Calculated properties

α-CuInSe₂, substitutional Ag impurity at the Cu site (AgCu), 1 out of 10 by r²SCAN+D3(BJ) (remark: doubtful: it includes the strain energy of another functional's geometry) => substitution energy 0.18 eV
LiIrSn₄ (space group Fmmm, orthorhombic), substitutional Ag impurity at the Li site (AgLi), 1 out of 4 by r2SCAN meta-GGA => substitution energy 1.36 eV
Mg2CuInSe4 (space group Cm), Hf substituting for In, 1 in 6 by r²SCAN+D3(BJ) (remark: doubtful: it includes the strain energy of another functional's geometry) => substitution energy -0.41 eV
PtCuTe₄ (space group P2/m, monoclinic), substitutional Co impurity at the Cu site (CoCu), 1 out of 8 by SevenNet-l3i5 (machine-learned potential) => substitution energy -0.61 eV
Cd2Hg3S3Se2 (space group Imm2), Sb substituting for Se (site 2 of 2), 1 in 6 by DFT-LDA (remark: doubtful: it includes the strain energy of another functional's geometry) => substitution energy 1.74 eV
CeCoGe₃ (space group I4mm, tetragonal), substitutional Zr impurity at the Ce site (ZrCe), 1 out of 5 by PET-OMat-S (machine-learned potential) => substitution energy 1.58 eV
fergusonite LuNbO₄, substitutional Ag impurity at the Nb site (AgNb), 1 out of 4 by SevenNet-0 (machine-learned potential) => substitution energy 11.90 eV
L12 MnPt3 (space group Pm-3m), Al substituting for Mn, 1 in 8 by DFT-LDA => substitution energy -1.95 eV
Y₄GeBiSe₂ (space group P2/m, monoclinic), substitutional Pb impurity at the Bi site (PbBi), 1 out of 4 by vdW-DF3-opt2 (remark: doubtful: it includes the strain energy of another functional's geometry) => substitution energy 0.83 eV
Ti5Mo3C2N2 (space group C2), B substituting for C (next to 3 Mo and 3 Ti), 1 in 6 by DFT (PBEsol) => substitution energy 0.70 eV
TiAgCuAl₉ (space group P4mm, tetragonal), substitutional Cd impurity at the Al site (CdAl) (next to 8 Al, 2 Cu and 2 Ti), 1 out of 36 by DFT (PBEsol) => substitution energy 0.41 eV
A15 Nb₃Ir, substitutional Al impurity at the Ir site (AlIr), 1 out of 8 by HSE06 hybrid DFT => substitution energy 1.41 eV
MgInGaO₄ (space group Imma, orthorhombic), substitutional Ge impurity at the In site (GeIn), 1 out of 4 by DFT (PBEsol) => substitution energy 0.74 eV
TaNb₂MoGe₈ (space group Pm, monoclinic), substitutional Ga impurity at the Ge site (GaGe) (site 1 of 8), 1 out of 16 by DFT-LDA (remark: doubtful: it includes the strain energy of another functional's geometry) => substitution energy 0.67 eV
ordered LiCl₀.₇₅Br₀.₂₅ (space group Pm3̄m, cubic), substitutional Hg impurity at the Li site (HgLi) (next to 6 Cl), 1 out of 16 by SevenNet-l3i5 (machine-learned potential) => substitution energy 3.56 eV
ThCoSb (space group F4̄3m, cubic), substitutional Ni impurity at the Co site (NiCo), 1 out of 8 by HSE06 hybrid DFT (remark: doubtful: it includes the strain energy of another functional's geometry) => substitution energy -0.49 eV
WRh₃ (space group P6₃/mmc, hexagonal), substitutional Cd impurity at the Rh site (CdRh), 1 out of 18 by PET-OMat-S (machine-learned potential) => substitution energy 1.82 eV
Cd₆S₄SeTe (space group R3, rhombohedral), substitutional In impurity at the Cd site (InCd) (next to 3 S and 1 Se), 1 out of 12 by r²SCAN+D3(BJ) => substitution energy 0.96 eV
BaVO₃Cl (space group Pnma, orthorhombic), substitutional S impurity at the Cl site (S_Cl), 1 out of 8 by r²SCAN+rVV10 (remark: doubtful: it includes the strain energy of another functional's geometry) => substitution energy 3.34 eV
TiNbCo₈Cu₂ (space group Cm, monoclinic), substitutional Zn impurity at the Cu site (ZnCu) (next to 12 Co, 3 Cu and 1 Nb), 1 out of 6 by SOGGA11 (remark: doubtful: it includes the strain energy of another functional's geometry) => substitution energy -0.50 eV
CaTi₂O₄ (space group Cmcm, orthorhombic), substitutional Ta impurity at the Ti site (TaTi), 1 out of 12 by r2SCAN meta-GGA => substitution energy 2.24 eV
Hf2ZrTiO8 (space group P-42m), Nb substituting for Ti, 1 in 4 by DFT (PBEsol) => substitution energy 2.29 eV
PdAu (space group R3̄m, rhombohedral), substitutional Cu impurity at the Au site (CuAu), 1 out of 16 by DFT (PBEsol) (remark: doubtful) => substitution energy -0.10 eV
Mg₂Si (space group Pnma, orthorhombic), substitutional Sn impurity at the Si site (SnSi), 1 out of 16 by HSE06 hybrid DFT => substitution energy -0.05 eV
VW₄CN₄ (space group P3m1, trigonal), substitutional As impurity at the N site (As_N) (site 4 of 4), 1 out of 16 by optB88-vdW (remark: doubtful: it includes the strain energy of another functional's geometry) => substitution energy 4.25 eV
Ti2RhCo5 (space group I4/mmm), Mn substituting for Co (next to 8 Co and 4 Ti), 1 in 20 by DFT (PBEsol) => substitution energy 0.17 eV
MgGd₃O (space group R3̄m, rhombohedral), substitutional Mn impurity at the Mg site (MnMg), 1 out of 6 by DFT (PBEsol) => substitution energy 1.24 eV
chalcopyrite AgInSe₂ (space group I4̄2d, tetragonal), substitutional Si impurity at the Ag site (SiAg), 1 out of 10 by DFT (PBEsol) (remark: doubtful) => substitution energy 2.04 eV
4H-SiC, substitutional Re impurity at the Si site (ReSi) (site 1 of 2), 1 out of 16 by r2SCAN meta-GGA => substitution energy 4.95 eV
CsPbAs (space group Cm, monoclinic), substitutional Rb impurity at the Cs site (RbCs), 1 out of 12 by r2SCAN meta-GGA => substitution energy 0.07 eV
CoPtSe₄, substitutional Al impurity at the Co site (AlCo) in a sheet, 1 out of 6 by BEEF-vdW (remark: doubtful: it includes the strain energy of another functional's geometry) => substitution energy -1.28 eV
Ta3AlC2 (space group P63/mmc), In substituting for Ta (3-fold site), 1 in 24 by r2SCAN meta-GGA => substitution energy 3.99 eV